- bixbyite indium(III) oxide in Ia-3, Ni substitutional on In, charge -1, spin 1, on the In site with 6 O at a mean 2.18 Å, about S6 symmetry, nucleus: In with 6 O at 2.11 to 2.25 Å, 3.81 Å from the atom with the most spin, mean of 6 alike: r2SCAN on HSE06 geometries (remark: the isotropic part lacks core polarization) isotropic ¹¹⁵In hyperfine coupling a 8.08 MHz, axial ¹¹⁵In hyperfine coupling b (A∥ = a + 2b) 0.68 MHz